When pyrrole adsorbed on amorphous SiO2 with 4.1 Si-CH3 per nm² (non-dissociative adsorption, θ = 0.69 nm⁻²) is calculated with r²SCAN+rVV10 (remark: not checked against measurements; one small patch, and a learned potential made the glass), the adsorption energy (negative if bound) is -0.68 eV.